Ag2W2NbV3 (Pmm2), external pressure of 3 GPa by r²SCAN → a-axis lattice constant 3.141 Å, unit-cell parameter b 6.344 Å, unit cell dimension c 6.167 Å, D_calc 11.20 g/cm³, nearest-neighbor distance averaged over all atoms 2.646 Å, ⟨d⟩ from the V site to its 14 NNs 2.883 Å
Pt2NiPbO6 (Cmmm) by MACE-MPA-0 (machine-learned potential) → lowest q = 0 optical phonon frequency ν_opt (minus sign if imaginary) 79.49 cm-1
CaZrSi2O7 (C2) by HSE06 (remark: doubtful) → hole effective mass (harmonic mean over directions) 2.621 m_e
Ni7Ge3Si (P-6m2) by PBEsol → average volume per atom 12 Å³/atom